Simulation summary

β-PbF2(111), reaction Pb* + 2 F* + 2 Hacac(g) → Pb vacancy + Pb(acac)2(g) + 2 HF(g) at a top Pb atom (originally bonded to 7 F), 1.35 nm² cell; HSE06-D3(BJ)//r2SCAN+rVV10 (remark: r2SCAN+rVV10 missed its lab check on which materials etch; may include a rearrangement of the surface; the vacancy's form may be peculiar to r2SCAN+rVV10); ΔE_rxn per atom removed (overall reaction) 2.86 eV